DFT results

Crystal	Space group	Theory	Result
Sr2Ir4Ge3As	P-4m2	r²SCAN	interband ε2 (0.5 eV) 71; interband ε2 (0.75 eV) 34; interband ε2 (1 eV) 32; interband ε2 (1.25 eV) 28; interband ε2 (1.5 eV) 29; interband ε2 (2 eV) 15
ZrNb2Mn3	P4/mmm	r²SCAN	interband ε2 (0.5 eV) 56; interband ε2 (0.75 eV) 55; interband ε2 (1 eV) 35; interband ε2 (1.25 eV) 27; interband ε2 (1.5 eV) 23; interband ε2 (2 eV) 18
Sr5Ag2Sn	No. 140	r²SCAN	interband ε2 (0.5 eV) 69; interband ε2 (0.75 eV) 35; interband ε2 (1 eV) 18; interband ε2 (1.25 eV) 12; interband ε2 (1.5 eV) 16; interband ε2 (2 eV) 11
Au2AgAl	No. 139	r²SCAN	interband ε2 (0.5 eV) 15; interband ε2 (0.75 eV) 17; interband ε2 (1 eV) 9.9; interband ε2 (1.25 eV) 5.7; interband ε2 (1.5 eV) 4.9; interband ε2 (2 eV) 11
Y2Pd5Cu5	No. 47	r²SCAN	interband ε2 (3 eV) 9.8; interband ε2 (5 eV) 5.1
Ni2PdSi4	No. 166	r²SCAN	interband ε2 (3 eV) 15; interband ε2 (5 eV) 9.5
Sc5HfP6	No. 12	r²SCAN	interband ε2 (3 eV) 12; interband ε2 (5 eV) 9.7
Pd4Au3In	No. 139	r²SCAN	interband ε2 (0.5 eV) 169; interband ε2 (0.75 eV) 47; interband ε2 (1 eV) 32; interband ε2 (1.25 eV) 31; interband ε2 (1.5 eV) 22; interband ε2 (2 eV) 17
La2Zn5Si3	No. 99	r²SCAN	interband ε2 (0.5 eV) 83; interband ε2 (0.75 eV) 38; interband ε2 (1 eV) 32; interband ε2 (1.25 eV) 34; interband ε2 (1.5 eV) 26; interband ε2 (2 eV) 25
Ni3ZnSi2	No. 191	r²SCAN	interband ε2 (0.5 eV) 22; interband ε2 (0.75 eV) 21; interband ε2 (1 eV) 24; interband ε2 (1.25 eV) 28; interband ε2 (1.5 eV) 28; interband ε2 (2 eV) 20
AuSc4N3	No. 194	r²SCAN	interband ε2 (3 eV) 5.0; interband ε2 (5 eV) 6.2
BaYPd2Ga2	No. 164	r²SCAN	interband ε2 (0.5 eV) 70; interband ε2 (0.75 eV) 38; interband ε2 (1 eV) 24; interband ε2 (1.25 eV) 15; interband ε2 (1.5 eV) 15; interband ε2 (2 eV) 8.9